crystal, symmetry, case, functional, remark, result
MoSi2, I4/mmm, "cleavage through a sheet of W on Mo sites in the (001) plane, C11b structure, 2.44 W per nm² or 1 per 4 primitive cells of the plane, neutral cell, cut between atomic planes 1.33 Å apart, with Si outermost on both sides", r²SCAN, -, cleavage stress σ at an opening of 2.2 Å (unrelaxed) 5.13 GPa
Rh, Fm-3m, "cleavage on the (311) plane, cut between atomic planes 1.15 Å apart", r²SCAN, r2SCAN probably overstates the clean faces' magnetism, cleavage stress σ at an opening of 0.15 Å (unrelaxed) 19.4 GPa; cleavage stress σ at an opening of 0.3 Å (unrelaxed) 29.1 GPa; cleavage stress σ at an opening of 0.45 Å (unrelaxed) 32.7 GPa; cleavage stress σ at an opening of 0.54 Å (unrelaxed) 33.2 GPa; cleavage stress σ at an opening of 0.6 Å (unrelaxed) 33.0 GPa; cleavage stress σ at an opening of 0.8 Å (unrelaxed) 31.2 GPa
NTi₂, #136, "decohesion between adjacent (100) planes, anti-rutile-type structure, cut between atomic planes 0.46 Å apart, with Ti outermost on both sides", r²SCAN, r2SCAN probably overstates the clean faces' magnetism, cleavage stress σ at an opening of 0.15 Å (unrelaxed) 19.2 GPa; cleavage stress σ at an opening of 0.3 Å (unrelaxed) 30.8 GPa; cleavage stress σ at an opening of 0.45 Å (unrelaxed) 36.2 GPa; cleavage stress σ at an opening of 0.6 Å (unrelaxed) 37.4 GPa; cleavage stress σ at an opening of 0.8 Å (unrelaxed) 35.3 GPa; cleavage stress σ at an opening of 1.05 Å (unrelaxed) 28.3 GPa
AlFe, #221, "decohesion between adjacent (111) planes, cleaved between atomic layers 0.82 Å apart, one surface Fe-terminated and the other Al-terminated", r²SCAN, "a lower, probably false magnetic state was set aside", cleavage stress σ at an opening of 0.15 Å (unrelaxed) 20.4 GPa; cleavage stress σ at an opening of 0.3 Å (unrelaxed) 31.9 GPa; cleavage stress σ at an opening of 0.45 Å (unrelaxed) 37.6 GPa; cleavage stress σ at an opening of 0.6 Å (unrelaxed) 39.6 GPa; cleavage stress σ at an opening of 0.65 Å (unrelaxed) 39.8 GPa; cleavage stress σ at an opening of 0.8 Å (unrelaxed) 38.8 GPa
Al₃Ni₂, #164, "decohesion between adjacent (101̄0) planes, D5₁₃ (Ni2Al3-type) structure, cleaved between planes 1.16 Å apart, Al-terminated on one side and mixed Ni/Al-terminated on the other", r²SCAN, -, cleavage stress σ at an opening of 0.15 Å (unrelaxed) 13.6 GPa; cleavage stress σ at an opening of 0.3 Å (unrelaxed) 21.4 GPa; cleavage stress σ at an opening of 0.45 Å (unrelaxed) 25.4 GPa; cleavage stress σ at an opening of 0.6 Å (unrelaxed) 26.2 GPa; cleavage stress σ at an opening of 0.8 Å (unrelaxed) 25.1 GPa; cleavage stress σ at an opening of 1.05 Å (unrelaxed) 21.7 GPa
BeO, #186, "decohesion between adjacent (101̄0) planes, wurtzite phase, interplanar distance 1.56 Å at the cut, each surface terminated by Be and O", r²SCAN, -, cleavage stress σ at an opening of 0.15 Å (unrelaxed) 28.4 GPa; cleavage stress σ at an opening of 0.3 Å (unrelaxed) 39.4 GPa; cleavage stress σ at an opening of 0.4 Å (unrelaxed) 40.9 GPa; cleavage stress σ at an opening of 0.45 Å (unrelaxed) 40.7 GPa; cleavage stress σ at an opening of 0.6 Å (unrelaxed) 37.7 GPa; cleavage stress σ at an opening of 0.8 Å (unrelaxed) 31.0 GPa
CuZn, Pm-3m, "cleavage on the (111) plane, cut between atomic planes 0.84 Å apart, with Zn outermost on one side and Cu on the other", r²SCAN, -, cleavage stress σ at an opening of 0.15 Å (unrelaxed) 11.2 GPa; cleavage stress σ at an opening of 0.3 Å (unrelaxed) 16.6 GPa; cleavage stress σ at an opening of 0.45 Å (unrelaxed) 18.8 GPa; cleavage stress σ at an opening of 0.6 Å (unrelaxed) 19.5 GPa; cleavage stress σ at an opening of 0.8 Å (unrelaxed) 18.8 GPa; cleavage stress σ at an opening of 1.05 Å (unrelaxed) 17.0 GPa
Cu, #225, "cleavage fracture on a (100) plane decorated with In_Cu substitutional defects, Γ_In = 3.92 nm⁻² (1 per 4 primitive 2D cells), cell charge q = 0, cleaved between atomic planes spaced by 1.79 Å", r²SCAN, -, cleavage stress σ at an opening of 0.25 Å (unrelaxed) 15.4 GPa; cleavage stress σ at an opening of 0.45 Å (unrelaxed) 19.6 GPa; cleavage stress σ at an opening of 0.55 Å (unrelaxed) 20.0 GPa; cleavage stress σ at an opening of 0.65 Å (unrelaxed) 19.6 GPa; cleavage stress σ at an opening of 0.9 Å (unrelaxed) 17.3 GPa; cleavage stress σ at an opening of 1.4 Å (unrelaxed) 10.5 GPa
AlCTi₂, #194, "decohesion between adjacent (0001) planes, Mₙ₊₁AXₙ structure, interlayer cut at an interplanar distance of 2.28 Å, with Ti and Al terminations on the two faces", r²SCAN, r2SCAN probably overstates the clean faces' magnetism, cleavage stress σ at an opening of 0.15 Å (unrelaxed) 11.0 GPa; cleavage stress σ at an opening of 0.3 Å (unrelaxed) 18.5 GPa; cleavage stress σ at an opening of 0.45 Å (unrelaxed) 23.2 GPa; cleavage stress σ at an opening of 0.6 Å (unrelaxed) 25.8 GPa; cleavage stress σ at an opening of 0.8 Å (unrelaxed) 26.7 GPa; cleavage stress σ at an opening of 0.87 Å (unrelaxed) 26.6 GPa
Ir, #225, "cleavage fracture on a (111) plane decorated with Pb_Ir substitutional defects, Γ_Pb = 3.91 nm⁻² (1 per 4 primitive 2D cells), cell charge q = 0, cleaved between atomic planes spaced by 2.22 Å", r²SCAN, -, cleavage stress σ at an opening of 0.25 Å (unrelaxed) 28.4 GPa; cleavage stress σ at an opening of 0.45 Å (unrelaxed) 32.3 GPa; cleavage stress σ at an opening of 0.65 Å (unrelaxed) 29.4 GPa; cleavage stress σ at an opening of 0.9 Å (unrelaxed) 23.1 GPa; cleavage stress σ at an opening of 1.4 Å (unrelaxed) 11.9 GPa; cleavage stress σ at an opening of 2.2 Å (unrelaxed) 3.53 GPa
Mo, #229, "cleavage fracture on a (100) plane decorated with Cd_Mo substitutional defects, Γ_Cd = 2.52 nm⁻² (1 per 4 primitive 2D cells), cell charge q = 0, cleaved between atomic planes spaced by 1.58 Å", r²SCAN, r2SCAN probably overstates the clean faces' magnetism, cleavage stress σ at an opening of 0.25 Å (unrelaxed) 25.9 GPa; cleavage stress σ at an opening of 0.45 Å (unrelaxed) 34.8 GPa; cleavage stress σ at an opening of 0.65 Å (unrelaxed) 36.8 GPa; cleavage stress σ at an opening of 0.9 Å (unrelaxed) 34.0 GPa; cleavage stress σ at an opening of 1.4 Å (unrelaxed) 23.9 GPa; cleavage stress σ at an opening of 2.2 Å (unrelaxed) 10.7 GPa
BeCu, #221, "decohesion between adjacent (111) planes, cleaved between atomic layers 0.77 Å apart, one surface Cu-terminated and the other Be-terminated", r²SCAN, -, cleavage stress σ at an opening of 1.4 Å (unrelaxed) 19.1 GPa; cleavage stress σ at an opening of 1.9 Å (unrelaxed) 11.7 GPa; cleavage stress σ at an opening of 2.6 Å (unrelaxed) 5.21 GPa; cleavage stress σ at an opening of 3.6 Å (unrelaxed) 1.48 GPa